Calculated properties

[r2SCAN on HSE06 geometries] 4H-SiC, iron interstitial (Fe_i), 4H polytype, charge -1, spin 1/2, about C1 symmetry, nucleus: Fe with 4 C at 1.98 to 2.02 Å and 6 Si at 2.19 to 2.27 Å, part of the defect and with the most spin (remark: transition-metal guests' couplings missed their lab check; the orbital term is left out, and may be large): isotropic ⁵⁷Fe hyperfine coupling a = -10.6 MHz, axial ⁵⁷Fe hyperfine coupling b (A∥ = a + 2b) = 12.7 MHz
[HSE06] alpha-GaN, gallium-site vacancy paired with substitutional iron on the gallium site (V_Ga–Fe_Ga), charge -3, spin 5/2, about C1 symmetry, nucleus: Fe with 4 N at 1.83 to 2.03 Å, part of the defect and with the most spin (remark: transition-metal guests' couplings missed their lab check; the orbital term is left out, and may be large): isotropic ⁵⁷Fe hyperfine coupling a = -12.7 MHz, axial ⁵⁷Fe hyperfine coupling b (A∥ = a + 2b) = 0.55 MHz
[PBEsol on HSE06 geometries] beta-Si3N4, iron interstitial (Fe_i), charge +2, spin 2, about Ci symmetry, nucleus: Fe with 6 N at 2.38 Å, part of the defect and with the most spin (remark: transition-metal guests' couplings missed their lab check; the orbital term is left out, and may be large): isotropic ⁵⁷Fe hyperfine coupling a = -10.8 MHz, axial ⁵⁷Fe hyperfine coupling b (A∥ = a + 2b) = 5.18 MHz
[PBEsol on HSE06 geometries] anatase TiO2 [I41/amd], Fe on Ti's site, charge -2, spin 2, about D2d symmetry, nucleus: Fe with 6 O at 2.04 to 2.11 Å, part of the defect and with the most spin (remark: transition-metal guests' couplings missed their lab check; the orbital term is left out, and may be large): isotropic ⁵⁷Fe hyperfine coupling a = -19.5 MHz, axial ⁵⁷Fe hyperfine coupling b (A∥ = a + 2b) = 2.82 MHz
[r2SCAN on HSE06 geometries] diamond cubic Si [No. 227], substitutional iron atom (Fe_Si), charge +1, spin 3/2, about Cs symmetry, nucleus: Fe with 4 Si at 2.36 to 2.43 Å, part of the defect and with the most spin (remark: transition-metal guests' couplings missed their lab check; not fully relaxed; another electronic state than HSE06's; may be spin-contaminated; sensitive to the k-mesh; the orbital term is left out, and may be large): isotropic ⁵⁷Fe hyperfine coupling a = 0.82 MHz, axial ⁵⁷Fe hyperfine coupling b (A∥ = a + 2b) = 1.06 MHz
[PBEsol on HSE06 geometries] alpha-Al2O3 [No. 167], iron interstitial (Fe_i), charge +1, spin 3/2, about Ci symmetry, nucleus: Fe with 6 O at 2.06 to 2.08 Å and 2 Al at 2.19 Å, part of the defect and with the most spin (remark: transition-metal guests' couplings missed their lab check; the orbital term is left out, and may be large): isotropic ⁵⁷Fe hyperfine coupling a = -19.3 MHz, axial ⁵⁷Fe hyperfine coupling b (A∥ = a + 2b) = -5.62 MHz